Computed values

DFT-r2SCAN predicts that interstitial Ir diffusion in moly disilicide (No. 139) has a Q_Bader(Ir), lowest-energy state of -3.18 e, a μ(Ir) in the lowest-energy state of 0 μB, a ΔV_rel (ground state) of 28.4 Å³, a shortest Ir-Si distance in the lowest-energy state of 2.17 angstrom and a shortest Ir-Mo distance in the lowest-energy state of 2.68 angstrom.

r2SCAN on r2SCAN+rVV10 geometries predicts that a surface Ir atom (bonded to 9 Ir, and to F of the adsorbate; 1.2 Å below the adsorbate-free surface's top heavy atom; one of 2 alike) beside intact adsorbed TaF5 on Ir(111), with a quarter layer of O in fcc hollows (2×2) (coverage 0.98 per nm²) (remark: a bond of the surface opens) has a ground-state QTAIM charge of Ir of 0.21 e, a final-state Bader charge of Ir, including the core-hole charge of 0.04 e and a range (max − min) of Ir 4f7/2 shifts over like atoms in the initial-state approximation of 0.23 eV.

DFT-r2SCAN gives interstitial Ir diffusion in molybdenum mononitride (No. 62) (setting with b shortest and a longest) a QTAIM (Bader) net atomic charge of Ir at the saddle point of -0.18 e, a magnetic moment of Ir at the transition state of 0 μB, a relaxation volume ΔV_rel at the transition state of 25.0 Å³, a minimum Ir-N distance at the transition state of 1.83 angstrom and a minimum Ir-Mo distance at the transition state of 2.26 angstrom.

DFT-r2SCAN gives an additional atom of iridium in tantalum monocarbide (No. 225) (in a C site, the original C pushed off it) an Ir Bader charge of -1.26 e, an atomic magnetic moment of iridium of 0 μB, a defect relaxation volume of 23.9 Å³, a minimum Ir-C distance of 2.00 angstrom and a minimum Ir-Ta distance of 2.43 angstrom.

DFT-r2SCAN predicts that interstitial Ir diffusion in ruthenium monosilicide (No. 221) has a Q_Bader(Ir), lowest-energy state of -1.50 e, a μ(Ir) in the lowest-energy state of 0 μB, a ΔV_rel (ground state) of 29.1 Å³, a shortest Ir-Si distance in the lowest-energy state of 2.39 angstrom and a shortest Ir-Ru distance in the lowest-energy state of 2.53 angstrom.

DFT-r2SCAN gives Ir on Ti's site in Ti2AlC (P63/mmc) an Ir Bader charge of -1.39 e, an atomic magnetic moment of iridium of 0 μB, a defect relaxation volume of -7.2 Å³, a minimum Ir-C distance of 2.17 angstrom and a minimum Ir-Al distance of 2.75 angstrom.